Relaxed structures from a DFT study of these cases:
- H2 adsorbed on Si(100)-(2×1), with one H on each dimer atom, carrying the product of Ru(PhEt)(Et-chd) → Ru(PhEt)* + Et-chd
- the reaction RuH(PhEt)* + H2 → RuH2(PhEt·H)* on Si(100)-(2×1), with one H on each dimer atom, carrying the product of Ru(PhEt)(Et-chd) → Ru(PhEt)* + Et-chd
- the reaction RuH(PhEt)* + H2 → RuH(H2)* + PhEt on Si(100)-(2×1), with one H on each dimer atom, carrying the product of Ru(PhEt)(Et-chd) → Ru(PhEt)* + Et-chd

They can include metastable forms and reference structures, such as a clean host or a free molecule. Learned potentials proposed many of the starting structures, and made any amorphous part.

A slab (C8H34RuSi56), relaxed in r2SCAN+rVV10 with the first 32 atoms held:
99
Lattice="10.8715 0 0 0 10.8715 0 0 0 30" pbc="T T F"
H 0.806 0.806 6.005
H 6.239 0.804 6
H 1.912 1.912 6.005
H 7.35 1.914 6
H 3.524 3.524 6.005
H 8.957 3.522 6
H 4.63 4.63 6.005
H 10.068 4.632 6
H 0.804 6.239 6
H 6.242 6.242 6.005
H 7.348 7.348 6.005
H 1.914 7.35 6
H 3.522 8.957 6
H 8.959 8.959 6.005
H 4.632 10.068 6
H 10.066 10.066 6.005
Si 0 0 6.928
Si 5.436 0 6.928
Si 2.718 2.718 6.928
Si 8.154 2.718 6.928
Si 0 5.436 6.928
Si 5.436 5.436 6.928
Si 2.718 8.154 6.928
Si 8.154 8.154 6.928
Si 4.077 1.359 8.287
Si 9.513 1.359 8.287
Si 1.359 4.077 8.287
Si 6.795 4.077 8.287
Si 4.077 6.795 8.287
Si 9.513 6.795 8.287
Si 1.359 9.513 8.287
Si 6.795 9.513 8.287
Si 8.127 0.027 9.637
Si 5.457 2.695 9.645
Si 10.865 2.736 9.645
Si 8.166 5.416 9.645
Si 2.696 5.458 9.642
Si 0.021 8.132 9.636
Si 5.417 8.163 9.644
Si 2.739 10.861 9.651
Si 4.074 4.078 10.925
Si 6.779 6.778 10.948
Si 9.509 9.515 10.904
Si 1.382 1.384 10.959
Si 6.792 1.355 11.08
Si 9.515 4.073 11.053
Si 1.356 6.796 11.07
Si 4.08 9.508 11.062
Si 10.87 -0.001 12.221
Si 8.15 8.161 12.226
Si 2.758 2.748 12.306
Si 5.423 5.394 12.282
Si 8.167 2.725 12.453
Si 10.85 5.443 12.45
Si 2.714 8.16 12.457
Si 5.424 10.86 12.466
Si 9.58 1.279 13.702
Si 6.739 4.099 13.739
Si 4.119 6.735 13.732
Si 9.432 6.874 13.707
Si 6.861 9.435 13.717
Si 1.285 9.592 13.707
Si 4.066 1.436 13.76
Si 1.387 4.051 13.75
Si 2.218 0.514 14.915
Si 0.494 2.205 14.917
Si 7.648 5.935 14.919
Si 5.942 7.637 14.932
Si 10.367 8.662 14.923
Si 8.657 10.363 14.928
Si 3.135 5.011 14.995
Si 5.323 2.865 15.16
H 6.279 1.9 15.82
H 2.533 0.101 16.32
H 0.075 2.56 16.311
H 5.093 5.224 16.31
H 8.051 5.608 16.321
H 5.578 8.019 16.331
H 10.747 8.283 16.32
H 8.298 10.74 16.331
Ru 4.082 4.09 16.794
H 7.532 3.649 17.467
H 4.132 1.187 17.745
H 1.831 2.11 17.677
H 6.436 1.453 18.038
C 2.648 2.724 18.025
C 3.956 2.205 18.071
H 1.456 4.516 18.251
C 2.441 4.08 18.354
H 8.524 2.632 18.519
C 7.599 3.207 18.462
C 5.056 2.959 18.582
C 6.402 2.304 18.723
C 3.522 4.87 18.823
C 4.815 4.301 18.938
H 3.37 5.911 19.067
H 7.672 4.019 19.188
H 5.634 4.924 19.272
H 6.466 1.881 19.733

A slab (C8H36RuSi56), relaxed in r2SCAN+rVV10 with the first 32 atoms held:
101
Lattice="10.8715 0 0 0 10.8715 0 0 0 30" pbc="T T F"
H 0.806 0.806 6.005
H 6.239 0.804 6
H 1.912 1.912 6.005
H 7.35 1.914 6
H 3.524 3.524 6.005
H 8.957 3.522 6
H 4.63 4.63 6.005
H 10.068 4.632 6
H 0.804 6.239 6
H 6.242 6.242 6.005
H 7.348 7.348 6.005
H 1.914 7.35 6
H 3.522 8.957 6
H 8.959 8.959 6.005
H 4.632 10.068 6
H 10.066 10.066 6.005
Si 0 0 6.928
Si 5.436 0 6.928
Si 2.718 2.718 6.928
Si 8.154 2.718 6.928
Si 0 5.436 6.928
Si 5.436 5.436 6.928
Si 2.718 8.154 6.928
Si 8.154 8.154 6.928
Si 4.077 1.359 8.287
Si 9.513 1.359 8.287
Si 1.359 4.077 8.287
Si 6.795 4.077 8.287
Si 4.077 6.795 8.287
Si 9.513 6.795 8.287
Si 1.359 9.513 8.287
Si 6.795 9.513 8.287
Si 8.127 0.026 9.638
Si 5.456 2.695 9.646
Si 10.866 2.736 9.645
Si 8.166 5.416 9.644
Si 2.696 5.458 9.642
Si 0.021 8.132 9.637
Si 5.416 8.163 9.645
Si 2.739 10.861 9.651
Si 4.074 4.079 10.925
Si 6.778 6.778 10.948
Si 9.51 9.514 10.905
Si 1.382 1.383 10.959
Si 6.792 1.355 11.08
Si 9.516 4.074 11.053
Si 1.357 6.797 11.071
Si 4.078 9.508 11.063
Si 8.149 8.161 12.225
Si -0.001 10.869 12.223
Si 2.757 2.748 12.305
Si 5.423 5.395 12.281
Si 8.167 2.725 12.45
Si 10.851 5.445 12.451
Si 2.714 8.161 12.46
Si 5.422 10.86 12.466
Si 9.578 1.28 13.7
Si 1.387 4.051 13.75
Si 6.74 4.099 13.736
Si 4.119 6.734 13.733
Si 9.43 6.875 13.707
Si 6.858 9.435 13.715
Si 1.285 9.592 13.714
Si 4.064 1.437 13.76
Si 2.217 0.518 14.918
Si 0.491 2.207 14.917
Si 7.649 5.932 14.918
Si 5.944 7.634 14.931
Si 10.359 8.665 14.923
Si 8.652 10.366 14.926
Si 3.137 5.008 14.994
Si 5.326 2.865 15.157
H 6.28 1.897 15.814
H 2.529 0.113 16.325
H 0.071 2.562 16.31
H 5.101 5.228 16.3
H 8.049 5.604 16.321
H 5.587 8.016 16.331
H 10.723 8.288 16.325
H 8.293 10.742 16.329
Ru 4.091 4.095 16.793
H 2.972 7.634 16.894
H 2.436 8.151 16.871
H 7.545 3.593 17.446
H 4.095 1.193 17.748
H 1.813 2.164 17.694
H 6.407 1.415 18.016
C 2.646 2.761 18.036
C 3.942 2.215 18.073
H 1.494 4.58 18.274
C 7.609 3.143 18.438
C 2.47 4.122 18.368
H 8.522 2.546 18.483
C 5.062 2.947 18.573
C 6.395 2.264 18.703
C 3.571 4.889 18.824
C 4.853 4.293 18.929
H 3.442 5.934 19.068
H 7.707 3.948 19.168
H 5.687 4.899 19.255
H 6.457 1.837 19.712

A slab (C8H36RuSi56), relaxed in r2SCAN+rVV10 with the first 32 atoms held:
101
Lattice="10.8715 0 0 0 10.8715 0 0 0 30" pbc="T T F"
H 0.806 0.806 6.005
H 6.239 0.804 6
H 1.912 1.912 6.005
H 7.35 1.914 6
H 3.524 3.524 6.005
H 8.957 3.522 6
H 4.63 4.63 6.005
H 10.068 4.632 6
H 0.804 6.239 6
H 6.242 6.242 6.005
H 7.348 7.348 6.005
H 1.914 7.35 6
H 3.522 8.957 6
H 8.959 8.959 6.005
H 4.632 10.068 6
H 10.066 10.066 6.005
Si 0 0 6.928
Si 5.436 0 6.928
Si 2.718 2.718 6.928
Si 8.154 2.718 6.928
Si 0 5.436 6.928
Si 5.436 5.436 6.928
Si 2.718 8.154 6.928
Si 8.154 8.154 6.928
Si 4.077 1.359 8.287
Si 9.513 1.359 8.287
Si 1.359 4.077 8.287
Si 6.795 4.077 8.287
Si 4.077 6.795 8.287
Si 9.513 6.795 8.287
Si 1.359 9.513 8.287
Si 6.795 9.513 8.287
Si 8.127 0.026 9.638
Si 5.458 2.694 9.645
Si 10.864 2.736 9.646
Si 8.166 5.415 9.645
Si 2.695 5.458 9.642
Si 0.021 8.132 9.636
Si 5.417 8.163 9.645
Si 2.738 10.861 9.65
Si 4.075 4.078 10.923
Si 6.779 6.776 10.949
Si 9.51 9.514 10.906
Si 1.381 1.383 10.958
Si 6.795 1.358 11.081
Si 9.513 4.073 11.056
Si 1.353 6.794 11.07
Si 4.08 9.511 11.06
Si 10.868 0.001 12.223
Si 8.152 8.157 12.226
Si 2.759 2.748 12.301
Si 5.422 5.393 12.282
Si 8.167 2.726 12.461
Si 10.848 5.442 12.453
Si 2.712 8.162 12.45
Si 5.426 10.863 12.463
Si 9.583 1.281 13.711
Si 1.391 4.049 13.745
Si 6.734 4.1 13.747
Si 4.114 6.738 13.724
Si 9.428 6.871 13.716
Si 6.865 9.439 13.709
Si 1.285 9.59 13.704
Si 4.067 1.439 13.758
Si 2.225 0.507 14.909
Si 0.507 2.203 14.919
Si 7.638 5.937 14.93
Si 5.936 7.646 14.919
Si 10.368 8.661 14.924
Si 8.658 10.361 14.93
Si 3.123 5.028 14.997
Si 5.311 2.872 15.166
H 6.253 1.912 15.852
H 2.548 0.092 16.311
H 0.114 2.557 16.317
H 5.082 5.243 16.322
H 8.02 5.606 16.338
H 5.563 8.052 16.307
H 10.749 8.285 16.322
H 8.292 10.727 16.333
Ru 4.065 4.109 16.798
H 8.143 3.08 17.213
H 4.279 1.217 17.729
H 1.914 2.004 17.655
H 8.663 2.821 17.678
C 2.696 2.659 18.01
C 4.032 2.218 18.061
H 1.413 4.385 18.23
C 2.42 4.001 18.341
H 5.449 7.019 18.323
H 6.079 2.698 18.598
C 5.058 3.058 18.567
C 3.444 4.856 18.832
C 4.777 4.387 18.956
H 6.806 4.963 18.957
H 3.209 5.883 19.071
C 5.674 6.75 19.356
C 5.891 5.25 19.482
H 6.574 7.287 19.657
H 4.858 7.101 19.99
H 6.047 4.984 20.535

A slab (C8H34RuSi56), relaxed in r2SCAN+rVV10 with the first 32 atoms held:
99
Lattice="10.8715 0 0 0 10.8715 0 0 0 30" pbc="T T F"
H 0.806 0.806 6.005
H 6.239 0.804 6
H 1.912 1.912 6.005
H 7.35 1.914 6
H 3.524 3.524 6.005
H 8.957 3.522 6
H 4.63 4.63 6.005
H 10.068 4.632 6
H 0.804 6.239 6
H 6.242 6.242 6.005
H 7.348 7.348 6.005
H 1.914 7.35 6
H 3.522 8.957 6
H 8.959 8.959 6.005
H 4.632 10.068 6
H 10.066 10.066 6.005
Si 0 0 6.928
Si 5.436 0 6.928
Si 2.718 2.718 6.928
Si 8.154 2.718 6.928
Si 0 5.436 6.928
Si 5.436 5.436 6.928
Si 2.718 8.154 6.928
Si 8.154 8.154 6.928
Si 4.077 1.359 8.287
Si 9.513 1.359 8.287
Si 1.359 4.077 8.287
Si 6.795 4.077 8.287
Si 4.077 6.795 8.287
Si 9.513 6.795 8.287
Si 1.359 9.513 8.287
Si 6.795 9.513 8.287
Si 8.127 0.026 9.638
Si 5.457 2.694 9.645
Si 10.865 2.736 9.646
Si 8.166 5.415 9.645
Si 2.695 5.457 9.642
Si 0.021 8.132 9.636
Si 5.417 8.164 9.645
Si 2.738 10.862 9.65
Si 4.073 4.078 10.923
Si 6.779 6.777 10.948
Si 9.51 9.513 10.906
Si 1.382 1.384 10.959
Si 6.794 1.357 11.081
Si 9.513 4.073 11.056
Si 1.354 6.794 11.071
Si 4.08 9.512 11.061
Si 10.869 0.001 12.222
Si 8.152 8.156 12.227
Si 2.76 2.747 12.305
Si 5.421 5.395 12.279
Si 8.166 2.726 12.459
Si 10.848 5.442 12.453
Si 2.713 8.163 12.451
Si 5.425 10.863 12.466
Si 9.582 1.28 13.708
Si 1.388 4.048 13.747
Si 6.733 4.103 13.741
Si 4.115 6.739 13.724
Si 9.429 6.87 13.716
Si 6.865 9.437 13.71
Si 1.285 9.591 13.704
Si 4.069 1.44 13.765
Si 2.224 0.508 14.912
Si 0.502 2.203 14.922
Si 7.64 5.932 14.93
Si 5.938 7.642 14.921
Si 10.369 8.661 14.923
Si 8.659 10.36 14.928
Si 3.119 5.03 14.996
Si 5.314 2.881 15.169
H 6.266 1.935 15.86
H 2.547 0.088 16.313
H 0.097 2.556 16.319
H 5.078 5.25 16.32
H 8.023 5.586 16.335
H 5.566 8.049 16.31
H 10.749 8.286 16.321
H 8.296 10.729 16.331
Ru 4.064 4.114 16.797
H 4.331 1.231 17.73
H 1.951 1.972 17.656
C 2.72 2.641 18.01
C 4.065 2.227 18.062
H 1.404 4.341 18.229
C 2.418 3.978 18.339
H 5.358 7.066 18.345
H 6.104 2.749 18.593
C 5.076 3.087 18.564
C 3.424 4.851 18.833
H 6.779 5.042 18.944
C 4.766 4.41 18.955
H 3.169 5.873 19.073
C 5.603 6.793 19.372
C 5.862 5.298 19.481
H 6.491 7.351 19.668
H 4.785 7.114 20.019
H 6.034 5.026 20.529

A slab (C8H36RuSi56), relaxed in r2SCAN+rVV10 with the first 32 atoms held:
101
Lattice="10.8715 0 0 0 10.8715 0 0 0 30" pbc="T T F"
H 0.806 0.806 6.005
H 6.239 0.804 6
H 1.912 1.912 6.005
H 7.35 1.914 6
H 3.524 3.524 6.005
H 8.957 3.522 6
H 4.63 4.63 6.005
H 10.068 4.632 6
H 0.804 6.239 6
H 6.242 6.242 6.005
H 7.348 7.348 6.005
H 1.914 7.35 6
H 3.522 8.957 6
H 8.959 8.959 6.005
H 4.632 10.068 6
H 10.066 10.066 6.005
Si 0 0 6.928
Si 5.436 0 6.928
Si 2.718 2.718 6.928
Si 8.154 2.718 6.928
Si 0 5.436 6.928
Si 5.436 5.436 6.928
Si 2.718 8.154 6.928
Si 8.154 8.154 6.928
Si 4.077 1.359 8.287
Si 9.513 1.359 8.287
Si 1.359 4.077 8.287
Si 6.795 4.077 8.287
Si 4.077 6.795 8.287
Si 9.513 6.795 8.287
Si 1.359 9.513 8.287
Si 6.795 9.513 8.287
Si 8.127 0.026 9.638
Si 5.456 2.695 9.646
Si 10.866 2.736 9.645
Si 8.166 5.416 9.644
Si 2.696 5.458 9.642
Si 0.021 8.132 9.637
Si 5.416 8.163 9.645
Si 2.739 10.861 9.651
Si 4.074 4.079 10.925
Si 6.778 6.778 10.948
Si 9.51 9.515 10.905
Si 1.382 1.383 10.959
Si 6.792 1.355 11.08
Si 9.516 4.074 11.053
Si 1.357 6.797 11.071
Si 4.078 9.508 11.063
Si 8.149 8.161 12.225
Si -0.001 10.869 12.224
Si 2.757 2.748 12.305
Si 5.423 5.395 12.282
Si 8.167 2.725 12.451
Si 10.851 5.445 12.45
Si 2.714 8.161 12.46
Si 5.422 10.86 12.466
Si 9.578 1.28 13.7
Si 1.386 4.051 13.749
Si 6.74 4.098 13.737
Si 4.118 6.734 13.732
Si 9.43 6.875 13.707
Si 6.858 9.435 13.715
Si 1.285 9.592 13.715
Si 4.064 1.437 13.76
Si 2.216 0.519 14.918
Si 0.491 2.208 14.917
Si 7.649 5.932 14.918
Si 5.944 7.634 14.931
Si 10.359 8.665 14.923
Si 8.652 10.366 14.926
Si 3.136 5.009 14.994
Si 5.325 2.865 15.158
H 6.279 1.896 15.815
H 2.529 0.114 16.325
H 0.071 2.563 16.309
H 5.101 5.227 16.299
H 8.049 5.605 16.321
H 5.587 8.016 16.331
H 10.723 8.287 16.325
H 8.293 10.742 16.329
Ru 4.089 4.096 16.792
H 2.972 7.636 16.887
H 2.434 8.152 16.873
H 7.541 3.598 17.447
H 1.812 2.162 17.692
H 4.095 1.195 17.752
H 6.407 1.421 18.025
C 2.643 2.761 18.035
C 3.94 2.218 18.076
H 1.487 4.579 18.267
C 7.605 3.153 18.442
C 2.464 4.122 18.364
H 8.519 2.56 18.492
C 5.058 2.953 18.576
C 6.392 2.273 18.71
C 3.562 4.892 18.821
C 4.845 4.299 18.93
H 3.431 5.938 19.064
H 7.699 3.962 19.168
H 5.678 4.907 19.257
H 6.454 1.849 19.72

A slab (C8H36RuSi56), relaxed in r2SCAN+rVV10 with the first 32 atoms held:
101
Lattice="10.8715 0 0 0 10.8715 0 0 0 30" pbc="T T F"
H 0.806 0.806 6.005
H 6.239 0.804 6
H 1.912 1.912 6.005
H 7.35 1.914 6
H 3.524 3.524 6.005
H 8.957 3.522 6
H 4.63 4.63 6.005
H 10.068 4.632 6
H 0.804 6.239 6
H 6.242 6.242 6.005
H 7.348 7.348 6.005
H 1.914 7.35 6
H 3.522 8.957 6
H 8.959 8.959 6.005
H 4.632 10.068 6
H 10.066 10.066 6.005
Si 0 0 6.928
Si 5.436 0 6.928
Si 2.718 2.718 6.928
Si 8.154 2.718 6.928
Si 0 5.436 6.928
Si 5.436 5.436 6.928
Si 2.718 8.154 6.928
Si 8.154 8.154 6.928
Si 4.077 1.359 8.287
Si 9.513 1.359 8.287
Si 1.359 4.077 8.287
Si 6.795 4.077 8.287
Si 4.077 6.795 8.287
Si 9.513 6.795 8.287
Si 1.359 9.513 8.287
Si 6.795 9.513 8.287
Si 8.126 0.026 9.637
Si 5.457 2.694 9.645
Si 10.866 2.736 9.645
Si 8.166 5.415 9.645
Si 2.696 5.458 9.642
Si 0.021 8.132 9.637
Si 5.417 8.163 9.644
Si 2.739 10.861 9.651
Si 4.073 4.078 10.924
Si 6.779 6.778 10.948
Si 9.509 9.514 10.904
Si 1.382 1.384 10.959
Si 6.792 1.355 11.08
Si 9.516 4.073 11.054
Si 1.356 6.796 11.071
Si 4.08 9.508 11.063
Si 8.15 8.161 12.226
Si 10.87 10.87 12.221
Si 2.757 2.748 12.305
Si 5.422 5.395 12.28
Si 8.167 2.725 12.452
Si 10.852 5.444 12.453
Si 2.714 8.16 12.458
Si 5.423 10.86 12.467
Si 9.579 1.279 13.702
Si 6.738 4.1 13.736
Si 4.118 6.733 13.731
Si 9.432 6.875 13.707
Si 6.861 9.435 13.717
Si 1.285 9.592 13.708
Si 4.064 1.437 13.76
Si 1.39 4.051 13.753
Si 2.217 0.514 14.915
Si 0.493 2.206 14.918
Si 7.648 5.934 14.917
Si 5.941 7.636 14.93
Si 10.366 8.662 14.924
Si 8.657 10.364 14.929
Si 3.139 5.011 15.001
Si 5.324 2.867 15.157
H 6.279 1.899 15.814
H 2.53 0.101 16.32
H 0.073 2.559 16.311
H 5.101 5.234 16.315
H 8.052 5.598 16.316
H 5.571 8.022 16.327
H 10.744 8.283 16.322
H 8.296 10.741 16.332
Ru 4.092 4.095 16.798
H 7.541 3.608 17.448
H 4.112 1.184 17.725
H 1.823 2.14 17.679
H 6.423 1.418 18.008
C 2.652 2.74 18.027
C 3.951 2.202 18.061
H 1.487 4.548 18.277
C 7.609 3.155 18.439
C 2.466 4.096 18.37
H 7.017 6.89 18.372
H 8.527 2.568 18.483
C 5.065 2.936 18.572
C 6.403 2.264 18.699
C 3.56 4.867 18.837
C 4.845 4.277 18.941
H 7.202 7.164 19.038
H 3.425 5.909 19.091
H 7.697 3.959 19.172
H 5.674 4.884 19.278
H 6.468 1.832 19.706

A slab (C8H34RuSi56), relaxed in r2SCAN+rVV10 with the first 32 atoms held:
99
Lattice="10.8715 0 0 0 10.8715 0 0 0 30" pbc="T T F"
H 0.806 0.806 6.006
H 6.239 0.804 6
H 1.912 1.912 6.006
H 7.35 1.914 6
H 3.524 3.524 6.006
H 8.957 3.522 6
H 4.63 4.63 6.006
H 10.068 4.632 6
H 0.804 6.239 6
H 6.242 6.242 6.006
H 7.348 7.348 6.006
H 1.914 7.35 6
H 3.522 8.957 6
H 8.959 8.959 6.006
H 4.632 10.068 6
H 10.066 10.066 6.006
Si 0 0 6.928
Si 5.436 0 6.928
Si 2.718 2.718 6.928
Si 8.154 2.718 6.928
Si 0 5.436 6.928
Si 5.436 5.436 6.928
Si 2.718 8.154 6.928
Si 8.154 8.154 6.928
Si 4.077 1.359 8.287
Si 9.513 1.359 8.287
Si 1.359 4.077 8.287
Si 6.795 4.077 8.287
Si 4.077 6.795 8.287
Si 9.513 6.795 8.287
Si 1.359 9.513 8.287
Si 6.795 9.513 8.287
Si 8.127 0.027 9.638
Si 5.457 2.695 9.646
Si 10.866 2.736 9.645
Si 8.167 5.416 9.645
Si 2.696 5.458 9.643
Si 0.021 8.132 9.637
Si 5.417 8.164 9.645
Si 2.739 10.861 9.651
Si 4.074 4.079 10.925
Si 6.779 6.779 10.948
Si 9.51 9.515 10.905
Si 1.382 1.384 10.959
Si 6.793 1.356 11.081
Si 9.517 4.074 11.054
Si 1.357 6.796 11.072
Si 4.081 9.508 11.063
Si -0.001 -0.001 12.222
Si 8.15 8.161 12.227
Si 2.758 2.749 12.305
Si 5.423 5.396 12.281
Si 8.169 2.725 12.452
Si 10.852 5.444 12.453
Si 2.715 8.161 12.458
Si 5.424 10.86 12.467
Si 9.58 1.28 13.702
Si 6.741 4.101 13.736
Si 4.119 6.735 13.733
Si 9.432 6.875 13.709
Si 6.861 9.435 13.718
Si 1.286 9.593 13.709
Si 4.065 1.437 13.76
Si 1.39 4.051 13.753
Si 2.219 0.515 14.916
Si 0.494 2.206 14.919
Si 7.648 5.934 14.921
Si 5.942 7.637 14.933
Si 10.367 8.663 14.924
Si 8.657 10.364 14.929
Si 3.139 5.011 14.998
Si 5.327 2.866 15.154
H 6.282 1.898 15.811
H 2.532 0.104 16.322
H 0.075 2.56 16.312
H 5.104 5.23 16.3
H 8.048 5.604 16.322
H 5.578 8.02 16.332
H 10.745 8.284 16.322
H 8.298 10.741 16.332
Ru 4.097 4.096 16.794
H 7.56 3.605 17.465
H 4.101 1.189 17.737
H 1.82 2.164 17.701
H 6.419 1.414 17.988
C 2.655 2.758 18.04
C 3.951 2.21 18.069
H 1.508 4.577 18.291
C 7.623 3.132 18.447
C 2.484 4.118 18.378
H 8.533 2.532 18.479
C 5.074 2.938 18.568
C 6.406 2.251 18.691
C 3.588 4.883 18.83
C 4.869 4.284 18.928
H 3.463 5.928 19.077
H 7.722 3.919 19.196
H 5.707 4.886 19.253
H 6.462 1.805 19.692

A slab (H26RuSi56), relaxed in r2SCAN+rVV10 with the first 32 atoms held:
83
Lattice="10.8715 0 0 0 10.8715 0 0 0 30" pbc="T T F"
H 0.806 0.806 6.006
H 6.239 0.804 6
H 1.912 1.912 6.006
H 7.35 1.914 6
H 3.524 3.524 6.006
H 8.957 3.522 6
H 4.63 4.63 6.006
H 10.068 4.632 6
H 0.804 6.239 6
H 6.242 6.242 6.006
H 7.348 7.348 6.006
H 1.914 7.35 6
H 3.522 8.957 6
H 8.959 8.959 6.006
H 4.632 10.068 6
H 10.066 10.066 6.006
Si 0 0 6.928
Si 5.436 0 6.928
Si 2.718 2.718 6.928
Si 8.154 2.718 6.928
Si 0 5.436 6.928
Si 5.436 5.436 6.928
Si 2.718 8.154 6.928
Si 8.154 8.154 6.928
Si 4.077 1.359 8.287
Si 9.513 1.359 8.287
Si 1.359 4.077 8.287
Si 6.795 4.077 8.287
Si 4.077 6.795 8.287
Si 9.513 6.795 8.287
Si 1.359 9.513 8.287
Si 6.795 9.513 8.287
Si 8.13 0.025 9.641
Si 5.462 2.694 9.648
Si 10.862 2.737 9.646
Si 8.164 5.416 9.645
Si 2.694 5.46 9.642
Si 0.021 8.134 9.64
Si 5.418 8.161 9.644
Si 2.738 10.861 9.644
Si 4.076 4.08 10.919
Si 9.511 9.515 10.915
Si 1.379 1.376 10.95
Si 6.779 6.777 10.953
Si 6.8 1.356 11.087
Si 9.506 4.072 11.058
Si 1.355 6.797 11.075
Si 4.082 9.514 11.051
Si 10.87 0.006 12.233
Si 8.153 8.155 12.234
Si 2.763 2.733 12.28
Si 5.416 5.396 12.287
Si 10.84 5.446 12.449
Si 2.707 8.186 12.448
Si 8.165 2.727 12.476
Si 5.434 10.849 12.462
Si 9.592 1.287 13.727
Si 4.061 1.418 13.738
Si 1.382 4.02 13.703
Si 4.149 6.8 13.711
Si 9.427 6.868 13.724
Si 6.876 9.44 13.724
Si 1.28 9.597 13.721
Si 6.722 4.103 13.756
Si 2.236 0.509 14.928
Si 0.522 2.208 14.942
Si 3.068 5.114 14.914
Si 7.644 5.925 14.942
Si 10.366 8.657 14.936
Si 8.666 10.367 14.943
Si 5.961 7.652 14.953
Si 5.25 2.893 15.144
H 6.132 2.023 16.009
H 2.587 0.129 16.331
H 0.155 2.592 16.339
H 8.033 5.576 16.34
H 5.569 8.032 16.342
H 10.748 8.279 16.33
H 8.294 10.734 16.341
Ru 3.776 4.028 16.622
H 4.97 5.026 16.69
H 3.512 5.041 17.985
H 2.837 4.477 18.056

A slab (H26RuSi56), relaxed in r2SCAN+rVV10 with the first 32 atoms held:
83
Lattice="10.8715 0 0 0 10.8715 0 0 0 30" pbc="T T F"
H 0.806 0.806 6.006
H 6.239 0.804 6
H 1.912 1.912 6.006
H 7.35 1.914 6
H 3.524 3.524 6.006
H 8.957 3.522 6
H 4.63 4.63 6.006
H 10.068 4.632 6
H 0.804 6.239 6
H 6.242 6.242 6.006
H 7.348 7.348 6.006
H 1.914 7.35 6
H 3.522 8.957 6
H 8.959 8.959 6.006
H 4.632 10.068 6
H 10.066 10.066 6.006
Si 0 0 6.928
Si 5.436 0 6.928
Si 2.718 2.718 6.928
Si 8.154 2.718 6.928
Si 0 5.436 6.928
Si 5.436 5.436 6.928
Si 2.718 8.154 6.928
Si 8.154 8.154 6.928
Si 4.077 1.359 8.287
Si 9.513 1.359 8.287
Si 1.359 4.077 8.287
Si 6.795 4.077 8.287
Si 4.077 6.795 8.287
Si 9.513 6.795 8.287
Si 1.359 9.513 8.287
Si 6.795 9.513 8.287
Si 8.13 0.025 9.641
Si 5.462 2.694 9.647
Si 10.861 2.737 9.646
Si 8.163 5.416 9.645
Si 2.695 5.46 9.642
Si 0.021 8.134 9.64
Si 5.418 8.161 9.644
Si 2.738 10.86 9.643
Si 1.378 1.375 10.949
Si 4.076 4.08 10.919
Si 9.512 9.515 10.915
Si 6.778 6.777 10.953
Si 6.8 1.356 11.087
Si 9.505 4.072 11.058
Si 1.355 6.797 11.075
Si 4.082 9.513 11.051
Si -0.001 0.006 12.233
Si 8.153 8.155 12.234
Si 2.762 2.732 12.277
Si 5.416 5.397 12.287
Si 10.84 5.446 12.448
Si 2.707 8.186 12.449
Si 8.165 2.727 12.476
Si 5.434 10.849 12.46
Si 9.593 1.288 13.726
Si 4.061 1.419 13.735
Si 1.384 4.021 13.7
Si 4.15 6.801 13.713
Si 9.428 6.869 13.723
Si 6.878 9.441 13.722
Si 1.281 9.598 13.722
Si 6.722 4.104 13.757
Si 2.237 0.511 14.928
Si 0.522 2.21 14.941
Si 3.07 5.112 14.912
Si 7.645 5.927 14.942
Si 10.367 8.657 14.936
Si 8.667 10.367 14.942
Si 5.963 7.654 14.952
Si 5.25 2.891 15.143
H 6.136 2.02 16.002
H 2.589 0.132 16.331
H 0.153 2.593 16.338
H 8.035 5.578 16.34
H 5.572 8.035 16.341
H 10.749 8.279 16.33
H 8.294 10.734 16.34
Ru 3.755 4.001 16.614
H 4.953 4.992 16.712
H 3.48 4.995 17.99
H 2.815 4.42 18.057
